Calculated properties

Q: What does r2SCAN+rVV10 give for a neutral Te atom on Si's site in unpassivated, adsorbate-free Si(001) surface, 2×1 (in-plane supercell area 2.36 nm²)?
A: The mean length of the Te atom's bonds to the host (in the second atomic layer) is 2.65 Å and the mean length of the Te atom's bonds to the host (in the sixth atomic layer) is 2.62 Å.